tetragonal PbTiO3 (space group P4mm) (on the lattice of BaTiO3) was studied in PBE, where its computed electronic band gap equals 1.71 eV.